DFT results

crystal; space group; system; theory; remark; result
Pd2In3; P-3m1; r2SCAN structure; r2SCAN with spin–orbit coupling + Boltzmann transport with a constant mean free path; the same calculation in r2SCAN missed its lab check; "ordinary low-field Hall coefficient RH for B ∥ a at 295 K (negative for electrons) 2.27 ×10⁻¹⁰ m³/C; 295 K low-field ordinary Hall coefficient (B along c, electrons negative, holes positive) 2.83 ×10⁻¹⁰ m³/C; direction-averaged ordinary low-field Hall coefficient RH at 295 K (negative for electrons) 2.46 ×10⁻¹⁰ m³/C"
β-strontium disilicide; -; crystal structure from r2SCAN; PBEsol + Boltzmann transport with a constant mean free path; "the same calculation in r2SCAN missed its lab check; a component's sign depends on the scattering that is assumed"; "ordinary low-field Hall coefficient RH for B ∥ a at 295 K (negative for electrons) 0.945 ×10⁻¹⁰ m³/C; 295 K low-field ordinary Hall coefficient (B along c, electrons negative, holes positive) -0.715 ×10⁻¹⁰ m³/C; direction-averaged ordinary low-field Hall coefficient RH at 295 K (negative for electrons) 0.391 ×10⁻¹⁰ m³/C"
NbRh; P2/m; crystal structure from r2SCAN, cell edges b, a, c in order of increasing length; r2SCAN with spin–orbit coupling + Boltzmann transport with a constant relaxation time; "the same calculation in r2SCAN missed its lab check on Hall coefficients for a constant mean free path; the lattice has imaginary phonons at 295 K in one or more functionals"; direction-averaged ordinary low-field Hall coefficient RH at 295 K (negative for electrons) 1.28 ×10⁻¹⁰ m³/C
padmaite (BiPdSe); -; crystal structure from r2SCAN; r2SCAN with spin–orbit coupling + Boltzmann transport with a constant relaxation time; "the same calculation in r2SCAN missed its lab check on Hall coefficients for a constant mean free path; the mean Hall coefficient's sign depends on the scattering that is assumed"; ordinary Hall coefficient R0 in the weak-field limit at 295 K (negative for electron-like carriers) -7.18 ×10⁻¹⁰ m³/C
FeAl6; Cmcm; crystal structure from r2SCAN, cell edges b, a, c in order of increasing length; r2SCAN + Boltzmann transport with a constant mean free path; "this method missed its lab check; a component's sign depends on the scattering that is assumed; the bands' parts of the mean Hall coefficient nearly cancel, so unequal scattering could change even its sign; so anisotropic that a polycrystal's value can lie far from the mean"; "ordinary low-field Hall coefficient RH for B ∥ a at 295 K (negative for electrons) -0.634 ×10⁻¹⁰ m³/C; ordinary Hall effect (OHE) coefficient in a weak b-axis magnetic field at 295 K (negative for electrons) -6.19 ×10⁻¹⁰ m³/C; 295 K low-field ordinary Hall coefficient (B along c, electrons negative, holes positive) 11.7 ×10⁻¹⁰ m³/C; direction-averaged ordinary low-field Hall coefficient RH at 295 K (negative for electrons) 1.61 ×10⁻¹⁰ m³/C"
ThCr2Si2-type BaRu2As2; I4/mmm; r2SCAN structure; r2SCAN with spin–orbit coupling + Boltzmann transport with a constant mean free path; the same calculation in r2SCAN missed its lab check; "ordinary low-field Hall coefficient RH for B ∥ a at 295 K (negative for electrons) 5.84 ×10⁻¹⁰ m³/C; 295 K low-field ordinary Hall coefficient (B along c, electrons negative, holes positive) -3.77 ×10⁻¹⁰ m³/C; direction-averaged ordinary low-field Hall coefficient RH at 295 K (negative for electrons) 2.64 ×10⁻¹⁰ m³/C"
YIr2Si2; I4/mmm; r2SCAN structure; r2SCAN + Boltzmann transport with a constant mean free path; this method missed its lab check; "ordinary low-field Hall coefficient RH for B ∥ a at 295 K (negative for electrons) 4.10 ×10⁻¹⁰ m³/C; 295 K low-field ordinary Hall coefficient (B along c, electrons negative, holes positive) 2.79 ×10⁻¹⁰ m³/C; direction-averaged ordinary low-field Hall coefficient RH at 295 K (negative for electrons) 3.67 ×10⁻¹⁰ m³/C"
WRh3; P63/mmc; crystal structure from r2SCAN; r2SCAN with spin–orbit coupling + Boltzmann transport with a constant mean free path; the same calculation in r2SCAN missed its lab check; "ordinary low-field Hall coefficient RH for B ∥ a at 295 K (negative for electrons) 0.618 ×10⁻¹⁰ m³/C; 295 K low-field ordinary Hall coefficient (B along c, electrons negative, holes positive) 2.62 ×10⁻¹⁰ m³/C; direction-averaged ordinary low-field Hall coefficient RH at 295 K (negative for electrons) 1.29 ×10⁻¹⁰ m³/C"
CaAuBi; P63mc; r2SCAN structure; r2SCAN with spin–orbit coupling + Boltzmann transport with a constant mean free path; "the same calculation in r2SCAN missed its lab check; without dispersion, so weakly bound layers or chains may lie too far apart; its Fermi surface is small, so slight doping could change this greatly; the mean Hall coefficient's sign depends on the scattering that is assumed; so anisotropic that a polycrystal's value can lie far from the mean"; "ordinary low-field Hall coefficient RH for B ∥ a at 295 K (negative for electrons) -45.9 ×10⁻¹⁰ m³/C; 295 K low-field ordinary Hall coefficient (B along c, electrons negative, holes positive) -94.6 ×10⁻¹⁰ m³/C; direction-averaged ordinary low-field Hall coefficient RH at 295 K (negative for electrons) -62.1 ×10⁻¹⁰ m³/C"
Li2AgGe; R-3m; crystal structure from r2SCAN; LAK + Boltzmann transport with a constant relaxation time; "the same calculation in r2SCAN missed its lab check on Hall coefficients for a constant mean free path; so anisotropic that a polycrystal's value can lie far from the mean"; "ordinary low-field Hall coefficient RH for B ∥ a at 295 K (negative for electrons) 0.783 ×10⁻¹⁰ m³/C; 295 K low-field ordinary Hall coefficient (B along c, electrons negative, holes positive) 4.28 ×10⁻¹⁰ m³/C; direction-averaged ordinary low-field Hall coefficient RH at 295 K (negative for electrons) 1.95 ×10⁻¹⁰ m³/C"
Ca2Cu2Ga; Immm; relaxed using the r2SCAN functional, a the shortest axis and c the longest; r2SCAN + Boltzmann transport with a constant relaxation time; "this method missed its lab check on Hall coefficients for a constant mean free path; the mean Hall coefficient's sign depends on the scattering that is assumed; so anisotropic that a polycrystal's value can lie far from the mean"; "ordinary low-field Hall coefficient RH for B ∥ a at 295 K (negative for electrons) -2.84 ×10⁻¹⁰ m³/C; ordinary Hall effect (OHE) coefficient in a weak b-axis magnetic field at 295 K (negative for electrons) 0.789 ×10⁻¹⁰ m³/C; 295 K low-field ordinary Hall coefficient (B along c, electrons negative, holes positive) 1.39 ×10⁻¹⁰ m³/C; direction-averaged ordinary low-field Hall coefficient RH at 295 K (negative for electrons) -0.221 ×10⁻¹⁰ m³/C"
Sc3Ni2Si3; Cmcm; r2SCAN structure, axes a < b < c; r2SCAN + Boltzmann transport with a constant relaxation time; this method missed its lab check on Hall coefficients for a constant mean free path; "ordinary low-field Hall coefficient RH for B ∥ a at 295 K (negative for electrons) -5.31 ×10⁻¹⁰ m³/C; ordinary Hall effect (OHE) coefficient in a weak b-axis magnetic field at 295 K (negative for electrons) 4.80 ×10⁻¹⁰ m³/C; 295 K low-field ordinary Hall coefficient (B along c, electrons negative, holes positive) 10.0 ×10⁻¹⁰ m³/C; direction-averaged ordinary low-field Hall coefficient RH at 295 K (negative for electrons) 3.17 ×10⁻¹⁰ m³/C"
Ba3Pb5; Cmcm; crystal structure from r2SCAN, cell edges b, a, c in order of increasing length; HSE06 + Boltzmann transport with a constant mean free path; the same calculation in r2SCAN missed its lab check; "ordinary low-field Hall coefficient RH for B ∥ a at 295 K (negative for electrons) 1.10 ×10⁻¹⁰ m³/C; ordinary Hall effect (OHE) coefficient in a weak b-axis magnetic field at 295 K (negative for electrons) 7.72 ×10⁻¹⁰ m³/C; 295 K low-field ordinary Hall coefficient (B along c, electrons negative, holes positive) -3.96 ×10⁻¹⁰ m³/C; direction-averaged ordinary low-field Hall coefficient RH at 295 K (negative for electrons) 1.62 ×10⁻¹⁰ m³/C"
Y3Rh3Ga8; Immm; relaxed using the r2SCAN functional, a the shortest axis and c the longest; LAK + Boltzmann transport with a constant relaxation time; "the same calculation in r2SCAN missed its lab check on Hall coefficients for a constant mean free path; the mean Hall coefficient's sign depends on the scattering that is assumed"; "ordinary low-field Hall coefficient RH for B ∥ a at 295 K (negative for electrons) -8.18 ×10⁻¹⁰ m³/C; ordinary Hall effect (OHE) coefficient in a weak b-axis magnetic field at 295 K (negative for electrons) -0.675 ×10⁻¹⁰ m³/C; 295 K low-field ordinary Hall coefficient (B along c, electrons negative, holes positive) 0.199 ×10⁻¹⁰ m³/C; direction-averaged ordinary low-field Hall coefficient RH at 295 K (negative for electrons) -2.88 ×10⁻¹⁰ m³/C"
La3Pd4Si4; Immm; r2SCAN structure, axes a < b < c; r2SCAN + Boltzmann transport with a constant mean free path; "this method missed its lab check; so anisotropic that a polycrystal's value can lie far from the mean"; "ordinary low-field Hall coefficient RH for B ∥ a at 295 K (negative for electrons) 3.60 ×10⁻¹⁰ m³/C; ordinary Hall effect (OHE) coefficient in a weak b-axis magnetic field at 295 K (negative for electrons) 1.10 ×10⁻¹⁰ m³/C; 295 K low-field ordinary Hall coefficient (B along c, electrons negative, holes positive) -0.774 ×10⁻¹⁰ m³/C; direction-averaged ordinary low-field Hall coefficient RH at 295 K (negative for electrons) 1.31 ×10⁻¹⁰ m³/C"
Pt2Ga; Pmma; r2SCAN structure, axes b < c < a; HSE06 + Boltzmann transport with a constant mean free path; the same calculation in r2SCAN missed its lab check; "ordinary low-field Hall coefficient RH for B ∥ a at 295 K (negative for electrons) -12.9 ×10⁻¹⁰ m³/C; ordinary Hall effect (OHE) coefficient in a weak b-axis magnetic field at 295 K (negative for electrons) -25.5 ×10⁻¹⁰ m³/C; 295 K low-field ordinary Hall coefficient (B along c, electrons negative, holes positive) 11.6 ×10⁻¹⁰ m³/C; direction-averaged ordinary low-field Hall coefficient RH at 295 K (negative for electrons) -8.95 ×10⁻¹⁰ m³/C"
Nb3S4; P63/m; crystal structure from r2SCAN; HSE06 + Boltzmann transport with a constant relaxation time; "the same calculation in r2SCAN missed its lab check on Hall coefficients for a constant mean free path; the mean Hall coefficient's sign depends on the scattering that is assumed; so anisotropic that a polycrystal's value can lie far from the mean"; "ordinary low-field Hall coefficient RH for B ∥ a at 295 K (negative for electrons) -12.3 ×10⁻¹⁰ m³/C; 295 K low-field ordinary Hall coefficient (B along c, electrons negative, holes positive) -7.24 ×10⁻¹⁰ m³/C; direction-averaged ordinary low-field Hall coefficient RH at 295 K (negative for electrons) -10.6 ×10⁻¹⁰ m³/C"
LaPtIn; P-62m; crystal structure from r2SCAN; r2SCAN + Boltzmann transport with a constant mean free path; this method missed its lab check; "ordinary low-field Hall coefficient RH for B ∥ a at 295 K (negative for electrons) 0.788 ×10⁻¹⁰ m³/C; 295 K low-field ordinary Hall coefficient (B along c, electrons negative, holes positive) 5.29 ×10⁻¹⁰ m³/C; direction-averaged ordinary low-field Hall coefficient RH at 295 K (negative for electrons) 2.29 ×10⁻¹⁰ m³/C"
Li2Tl; Cmcm; crystal structure from r2SCAN, cell edges a, c, b in order of increasing length; PBEsol + Boltzmann transport with a constant relaxation time; the same calculation in r2SCAN missed its lab check on Hall coefficients for a constant mean free path; "ordinary low-field Hall coefficient RH for B ∥ a at 295 K (negative for electrons) 1.61 ×10⁻¹⁰ m³/C; ordinary Hall effect (OHE) coefficient in a weak b-axis magnetic field at 295 K (negative for electrons) 0.973 ×10⁻¹⁰ m³/C; 295 K low-field ordinary Hall coefficient (B along c, electrons negative, holes positive) 1.06 ×10⁻¹⁰ m³/C; direction-averaged ordinary low-field Hall coefficient RH at 295 K (negative for electrons) 1.21 ×10⁻¹⁰ m³/C"
LuIrSn; P-62m; crystal structure from r2SCAN; LAK + Boltzmann transport with a constant mean free path; "the same calculation in r2SCAN missed its lab check; a component's sign depends on the scattering that is assumed; so anisotropic that a polycrystal's value can lie far from the mean"; "ordinary low-field Hall coefficient RH for B ∥ a at 295 K (negative for electrons) -1.07 ×10⁻¹⁰ m³/C; 295 K low-field ordinary Hall coefficient (B along c, electrons negative, holes positive) 14.5 ×10⁻¹⁰ m³/C; direction-averaged ordinary low-field Hall coefficient RH at 295 K (negative for electrons) 4.12 ×10⁻¹⁰ m³/C"
cubic Laves phase SrPd2; Fd-3m; crystal structure from r2SCAN; r2SCAN + Boltzmann transport with a constant relaxation time; "this method missed its lab check on Hall coefficients for a constant mean free path; the mean Hall coefficient's sign depends on the scattering that is assumed"; ordinary Hall coefficient R0 in the weak-field limit at 295 K (negative for electron-like carriers) 0.351 ×10⁻¹⁰ m³/C
La3Os; Pnma; r²SCAN geometry, c < a < b setting; LAK + Boltzmann transport with a constant relaxation time; the same calculation in r2SCAN missed its lab check on Hall coefficients for a constant mean free path; "ordinary low-field Hall coefficient RH for B ∥ a at 295 K (negative for electrons) 0.410 ×10⁻¹⁰ m³/C; ordinary Hall effect (OHE) coefficient in a weak b-axis magnetic field at 295 K (negative for electrons) 2.28 ×10⁻¹⁰ m³/C; 295 K low-field ordinary Hall coefficient (B along c, electrons negative, holes positive) -19.3 ×10⁻¹⁰ m³/C; direction-averaged ordinary low-field Hall coefficient RH at 295 K (negative for electrons) -5.54 ×10⁻¹⁰ m³/C"
Heusler Pd2ScAl; Fm-3m; crystal structure from r2SCAN; LAK + Boltzmann transport with a constant mean free path; "the same calculation in r2SCAN missed its lab check; the lattice has imaginary phonons at 295 K in one or more functionals"; ordinary Hall coefficient R0 in the weak-field limit at 295 K (negative for electron-like carriers) 1.28 ×10⁻¹⁰ m³/C
CsCl-type LaIn; Pm-3m; r2SCAN structure; HSE06 + Boltzmann transport with a constant relaxation time; "the same calculation in r2SCAN missed its lab check on Hall coefficients for a constant mean free path; the lattice has imaginary phonons at 295 K in one or more functionals; the mean Hall coefficient's sign depends on the scattering that is assumed"; ordinary Hall coefficient R0 in the weak-field limit at 295 K (negative for electron-like carriers) -12.6 ×10⁻¹⁰ m³/C
Li2CuP; P63/mmc; crystal structure from r2SCAN; HSE06 + Boltzmann transport with a constant relaxation time; "the same calculation in r2SCAN missed its lab check on Hall coefficients for a constant mean free path; so anisotropic that a polycrystal's value can lie far from the mean"; "ordinary low-field Hall coefficient RH for B ∥ a at 295 K (negative for electrons) -66.6 ×10⁻¹⁰ m³/C; 295 K low-field ordinary Hall coefficient (B along c, electrons negative, holes positive) 13.5 ×10⁻¹⁰ m³/C; direction-averaged ordinary low-field Hall coefficient RH at 295 K (negative for electrons) -39.9 ×10⁻¹⁰ m³/C"
D019 MoRh3; P63/mmc; r2SCAN structure; r2SCAN + Boltzmann transport with a constant mean free path; this method missed its lab check; "ordinary low-field Hall coefficient RH for B ∥ a at 295 K (negative for electrons) 0.359 ×10⁻¹⁰ m³/C; 295 K low-field ordinary Hall coefficient (B along c, electrons negative, holes positive) 2.13 ×10⁻¹⁰ m³/C; direction-averaged ordinary low-field Hall coefficient RH at 295 K (negative for electrons) 0.949 ×10⁻¹⁰ m³/C"
YGa2; P6/mmm; crystal structure from r2SCAN; HSE06 + Boltzmann transport with a constant relaxation time; "the same calculation in r2SCAN missed its lab check on Hall coefficients for a constant mean free path; the lattice has imaginary phonons at 295 K in one or more functionals"; "ordinary low-field Hall coefficient RH for B ∥ a at 295 K (negative for electrons) 1.66 ×10⁻¹⁰ m³/C; 295 K low-field ordinary Hall coefficient (B along c, electrons negative, holes positive) 3.23 ×10⁻¹⁰ m³/C; direction-averaged ordinary low-field Hall coefficient RH at 295 K (negative for electrons) 2.18 ×10⁻¹⁰ m³/C"
antiperovskite Sc3AlC; -; crystal structure from r2SCAN; PBEsol + Boltzmann transport with a constant mean free path; "the same calculation in r2SCAN missed its lab check; its Fermi surface is small, so slight doping could change this greatly"; ordinary Hall coefficient R0 in the weak-field limit at 295 K (negative for electron-like carriers) -92.2 ×10⁻¹⁰ m³/C
CrB-type vanadium monoboride; -; r²SCAN geometry, c < a < b setting; HSE06 + Boltzmann transport with a constant relaxation time; the same calculation in r2SCAN missed its lab check on Hall coefficients for a constant mean free path; "ordinary low-field Hall coefficient RH for B ∥ a at 295 K (negative for electrons) -8.05 ×10⁻¹⁰ m³/C; ordinary Hall effect (OHE) coefficient in a weak b-axis magnetic field at 295 K (negative for electrons) -3.79 ×10⁻¹⁰ m³/C; 295 K low-field ordinary Hall coefficient (B along c, electrons negative, holes positive) -12.3 ×10⁻¹⁰ m³/C; direction-averaged ordinary low-field Hall coefficient RH at 295 K (negative for electrons) -8.06 ×10⁻¹⁰ m³/C"
ZrGeTe; P4/nmm; crystal structure from r2SCAN; LAK + Boltzmann transport with a constant mean free path; "the same calculation in r2SCAN missed its lab check; so anisotropic that a polycrystal's value can lie far from the mean"; "ordinary low-field Hall coefficient RH for B ∥ a at 295 K (negative for electrons) -19.6 ×10⁻¹⁰ m³/C; 295 K low-field ordinary Hall coefficient (B along c, electrons negative, holes positive) 1.60 ×10⁻¹⁰ m³/C; direction-averaged ordinary low-field Hall coefficient RH at 295 K (negative for electrons) -12.6 ×10⁻¹⁰ m³/C"
MgIn; P4/mmm; -; PBEsol + Boltzmann transport with electron-phonon scattering; "the same calculation in r2SCAN missed its lab check on Hall coefficients for a constant mean free path; the functionals disagree on the Hall coefficient's sign"; "ordinary low-field Hall coefficient RH for B ∥ a at 295 K (negative for electrons) -0.154 ×10⁻¹⁰ m³/C; 295 K low-field ordinary Hall coefficient (B along c, electrons negative, holes positive) -0.177 ×10⁻¹⁰ m³/C; direction-averaged ordinary low-field Hall coefficient RH at 295 K (negative for electrons) -0.162 ×10⁻¹⁰ m³/C; phonon-limited μH at 295 K (from directional averages) 3.2 cm2/V·s"
LuAlB4; Pbam; r²SCAN geometry, c < a < b setting; PBEsol + Boltzmann transport with a constant mean free path; "the same calculation in r2SCAN missed its lab check; the mean Hall coefficient's sign depends on the scattering that is assumed; so anisotropic that a polycrystal's value can lie far from the mean"; "ordinary low-field Hall coefficient RH for B ∥ a at 295 K (negative for electrons) 5.38 ×10⁻¹⁰ m³/C; ordinary Hall effect (OHE) coefficient in a weak b-axis magnetic field at 295 K (negative for electrons) -1.45 ×10⁻¹⁰ m³/C; 295 K low-field ordinary Hall coefficient (B along c, electrons negative, holes positive) -4.63 ×10⁻¹⁰ m³/C; direction-averaged ordinary low-field Hall coefficient RH at 295 K (negative for electrons) -0.233 ×10⁻¹⁰ m³/C"